Simulation summary

diamond cubic Si, nitrogen–gold defect pair (N_Si–Au_Si), charge +1, spin 1/2, about C1 symmetry, nucleus: Si with 4 Si at 2.35 to 2.39 Å, 5.97 Å from the atom with the most spin / DFT-HSE06 (remark: the isotropic part lacks core polarization) / ²⁹Si isotropic hf coupling (Axx + Ayy + Azz)/3: -11.7 MHz / ²⁹Si dipolar hyperfine coupling T (A∥ = a_iso + 2T): -3.06 MHz